Simulation summary

| Crystal | Symmetry | Case | Method | Remark | Hirshfeld moment of Ta (at the core) [μB] |
|---|---|---|---|---|---|
| cubic iron | Im-3m | tantalum replacing iron at the pure screw (1/2)⟨111⟩ dislocation, Burgers vector 1/2⟨111⟩, line along ⟨111⟩, one defect per 7.4 Å of line | RPBE | functionals differ widely in iron | 0.60 |